At the DFT (r2SCAN) level, P substituting for Ni at the coincidence interface of Si-terminated NiSi2(111) with O-terminated α-quartz SiO2(0001) (one solute atom per 0.88 nm², matched at 7:4 surface cells, rotated by 19.1°, SiO2 strained by 2.4% and 2.4%) (remark: not checked against measurements; an idealized interface, with no sites tried inside the SiO2; the partner has distorted; may depend strongly on the coverage; the solute relaxes over 1 Å off that site) shows an E_seg at the most stable segregation site, relative to a substitutional site in bulk NiSi₂ (negative if bound) of -2.57 eV.